Computed values

* pristine (10-10)-oriented slab of wurtzite-phase ZnO, surface Zn atom (bonded to 3 O, and to C of the adsorbate; 0.2 Å above the adsorbate-free surface's top heavy atom) beside the adsorbed product of the step AlMe3 → AlMe2* + Me*, coverage 0.75 per nm²: r²SCAN ΔSCF on r²SCAN+rVV10 geometries (remark: its lab check passed, but had no case like this; its calibration, in a metal, may not carry over; the product may have lower forms) core-level Zn 2p3/2 binding energy (from the vacuum level of the adsorbate-free surface, calibrated to one measured line) 1026.00 eV